First-principles data

| crystal | space group | functional | net magnetization [Bohr magnetons per atom] |
|---|---|---|---|
| CsKCd2F6 | P4/mmm, #123 | HSE06 | 0.00 |